| Formula | Symmetry | Functional | Remark | Mixing energy relative to Mo2S3Te and Mo2S3Se in the Cm structure [meV atom⁻¹] |
|---|---|---|---|---|
| ordered MoS1.5Te0.25Se0.25 | P1 | optB88-vdW | doubtful: it includes the strain energy of another functional's geometry | 0.342 |